Calculated properties

Zr5Mo11TcSbO48 (Cm)
functional: HSE06
theoretical VBM–CBM gap: 2.38 eV